Computed values

When Zn4HgSTe4(11-20) surface [R3m, No. 160] (4.3-Å-thick slab) is calculated with DFT-LDA, the ionization potential (IP) is 5.74 eV.
When a freestanding sheet of BiSbS3 [C2/m, No. 12] (1-layer-thick film) is calculated with GW (G₀W₀@r2SCAN), the calculated lowest direct band-gap energy E_dir is 2.583 eV.
When a neutral Mo-on-Nb antisite (site 2 of 4) in Nb7Mo [P4/mmm] (32-atom cell, Nb-rich) is calculated with HSE (remark: doubtful: it includes the strain energy of another functional's geometry), the defect formation enthalpy ΔH_f is 0.05 eV.
We ran SevenNet-0 (machine-learned potential) on the Li_Zn defect (next to 2 Pd and 10 Zn) in Zn8Pd [I4/mmm, No. 139] (on 1 of 24 sublattice sites) and found that its substitution energy is -0.70 eV.
When W4TaN5 [Cm, No. 8] is calculated with optB88-vdW, the electronic DOS in a window of about ±0.4 eV centered on the Fermi energy is 0.466 states/eV per atom.
We ran SOGGA11 on Mg6ZrSc7 [Amm2] and found that its average volume per atom is 25.3 Å3/atom.
When AlGa2NP2 [P3m1, No. 156] is calculated with GGA-PBEsol, the formation enthalpy is -0.33 eV per atom.
When the Va_La[0] defect in Ni3RuLa2Si4 [P-4m2, No. 115] (simulation box of 30 atoms) is calculated with BEEF-vdW, the electronic DOS in a window of about ±0.4 eV centered on the Fermi energy is 0.501 states/eV per atom.
We ran vdW-DF3-opt2 on the Va_Zr[0] defect in CuMoZr2 [Fm-3m, No. 225] (32-atom supercell, referenced to the pure elements) (remark: doubtful: it includes the strain energy of another functional's geometry) and found that its defect formation enthalpy ΔH_f is 3.55 eV.
When CuRuMo2(110) surface [P4mm, No. 99] (9.0-Å-thick slab) is calculated with optB88-vdW (remark: doubtful: it includes the strain energy of another functional's geometry), the surface energy is 2.19 J m-2.
When the Zn_Ni defect in Ni3Mg2As [R-3m, No. 166] (on 1 of 12 sublattice sites) is calculated with GGA-PBEsol, the substitution energy is 0.58 eV.
When Al2Ga3AsP3Sb [C2, No. 5] is calculated with GGA-PBEsol, the effective mass of electrons is 0.16 mₑ.
We ran GAM on the Va_Sn[0] defect (site 6 of 6) in Sn6Ge5Si [P3m1, No. 156] (simulation box of 36 atoms) and found that its electronic DOS in a window of about ±0.4 eV centered on the Fermi energy is 0.204 states/eV per atom.
We ran r2SCAN+SOC on the Ge_As defect in CuAsSe [Pnma, No. 62] (on 1 of 8 sublattice sites) and found that its electronic DOS in a window of about ±0.4 eV centered on the Fermi energy is 0.191 states/eV per atom.
We ran SevenNet-l3i5 (machine-learned potential) on RuFe2Al3 [P4/mmm] and found that its formation enthalpy is -0.48 eV per atom.
We ran rev-vdW-DF2 on a freestanding sheet of TaSn2TiS8 and found that its electron work function is 5.94 eV.
We ran HSE on S substituting for As in CrAs2 [Pnn2] (1 in 24) (remark: doubtful: it includes the strain energy of another functional's geometry) and found that its substitution energy is -0.70 eV.
When AlCuNiTi [F-43m, No. 216] is calculated with EAM (force field), the softest optical mode frequency at q = 0 (negative if unstable) is 161.7 1/cm.
We ran GGA-PBEsol on Al4CoGd2Ge2 [I4/mmm, No. 139] and found that its average volume per atom is 18.2 Å3/atom.
When a neutral Mg-on-Ta antisite in MgTaRu2 [Fm-3m] (32-atom cell) is calculated with GGA-PBEsol, the electronic DOS in a window of about ±0.4 eV centered on the Fermi energy is 0.767 states/eV per atom.
When Al4GaFe15 [P4/mmm, No. 123] is calculated with GGA-PBEsol, the elastic tensor component C13 is 171.8 GPa, the elastic tensor component C33 is 199.6 GPa, the elastic tensor component C44 is 140.9 GPa, the largest local magnetic moment (spin contribution) is 2.329 μ_B and the Poisson's ratio (Voigt–Reuss–Hill average) is 0.351.
We ran r²SCAN on a neutral Se vacancy in KAu2PSe4 [I222] (32-atom cell) and found that its mean outward relaxation of the nearest neighbours around the defect is -0.387 Å and its maximum host-atom displacement is 0.878 Å.
When Bi5SbSe3Te6 [Cm, No. 8] is calculated with HSE06+D3(BJ) (remark: doubtful: it includes the strain energy of another functional's geometry), the formation enthalpy is -0.27 eV per atom.
We ran GGA-PBEsol on the Va_S[0] defect (next to 2 Nb and 1 Re) in ReNbS2Te2 [Imm2, No. 44] (simulation box of 36 atoms) and found that its electronic DOS in a window of about ±0.4 eV centered on the Fermi energy is 0.537 states/eV per atom.
We ran AM05 on GaRuMg2 [P63/mmc, No. 194] and found that its electronic DOS in a window of about ±0.4 eV centered on the Fermi energy is 0.536 states/eV per atom.
We ran DFT-LDA on a (001)-oriented film of Cr2TeO6 (thickness t ≈ 9 Å) and found that its magnetization M is 0.44 μB per atom.
When SnPbS2(010) surface [C2/m, No. 12] (8.2-Å-thick slab) is calculated with DFT-LDA, the ionization potential (IP) is 4.89 eV.
We ran r2SCAN+rVV10 on the As_i[0] defect in Al2Ga2PAs3 [Fmm2, No. 42] (40-atom supercell, referenced to the pure elements) and found that its defect formation enthalpy ΔH_f is 3.97 eV.
When Sc4C3 [I-43d] is calculated with HLE16, the calculated maximum gap around the Fermi energy is 0.451 eV and the calculated energy gap between occupied and unoccupied states is 0.451 eV.
When a sheet of GaAlSeS [P3m1] (4 layers) is calculated with rVV10 (remark: doubtful), the ionization potential (IP) is 4.26 eV.
We ran r²SCAN on the (100) surface of Na2InGaSe4 [I-4] (13.4 Å film) and found that its surface energy is 0.45 J m-2.
When the (110) surface of CsBr2 [I4/mmm] (6.9 Å film) is calculated with WC, the surface energy is 0.10 J m-2.